First-principles data

## YbCl₂ (ytterbium(II) chloride) in Pbca, #61
r²SCAN results
pressure derivative of the band gap: 101 meV/GPa
calculated bandgap volume deformation potential αV: -3.71 eV
calculated change in the smallest direct energy gap per unit volumetric strain: -3.70 eV
bulk modulus (K): 36.6 GPa

## Mg₃MoN₄ in Pmn2₁, #31
HSE06 results
calculated minimum direct energy gap: 4.32 eV
calculated electronic band gap Eg with SOC included: 4.25 eV

## Ba₂TiSeS₃ in Immm, #71
r2SCAN+rVV10 results
lightness (L*): 70
CIELAB red-green coordinate a*: -3
b* value: 12
C*: 12

## Y4Rh3 in R-3m
r²SCAN results
K0: 91 GPa